{"compound": "C vacancy near the interface of nitridated SiO2 with the polar faces of 4H-SiC", "system": "depth 3.8 Å into 4H-SiC measured from interface 1, the (0001) Si face of 4H-SiC facing nitrided SiO2", "method": "DFT-HSE06", "remark": "one site in one model; a metastable level; this method missed its lab check", "defect level (0/-1) above EV of 4H-SiC [eV]": 2.67, "defect level (-1/-2) above EV of 4H-SiC [eV]": 2.49}
{"compound": "C dangling bond (backed by three Si) with added SH near the interface of Al2O3 on 4H-SiC(0001)", "system": "interface 2 (Al2O3 on the carbon face, (000-1), of 4H-SiC), 1.1 Å into the 4H-SiC", "method": "DFT-HSE06", "remark": "one site in one model; the glass itself may hold the carrier; a lower structure may be missing; the passivant doesn't stay bonded at the defect; the defect moves or rebonds away from this site; its depth differs with its charge; this method missed its lab check", "defect level (-1/-2) above EV of 4H-SiC [eV]": 2.92}